## Cu10 I2 Sn5 Te13 [No. 8], middle pair
r2SCAN meta-GGA results
shortest I–I distance: 5.452 Å

## Rb4Sn2Te9I [P1], far pair
r2SCAN meta-GGA results
shortest I–I distance: 4.312 Å